DFT results

| crystal | space group | theory | result |
|---|---|---|---|
| PtIrSi | F-43m | r2SCAN | density of states within about 0.2 eV of the Fermi energy 0.286 states/eV per atom; average Fermi velocity 10.87 10⁵ m/s; isotropic shear modulus μ (Hill approximation) 99.32 GPa; Young's modulus (Voigt–Reuss–Hill average) 264.2 GPa; stiffness matrix element C11 490.1 GPa; stiffness matrix element C12 143.8 GPa |
| ZrTa$_3$Al$_2$C$_2$ | P3m1 | PBEsol | density of states within about 0.2 eV of the Fermi energy 0.341 states/eV per atom; isotropic shear modulus μ (Hill approximation) 123.4 GPa; Young's modulus (Voigt–Reuss–Hill average) 303.1 GPa; stiffness matrix element C11 339.6 GPa; stiffness matrix element C12 106.4 GPa; stiffness matrix element C13 116.7 GPa |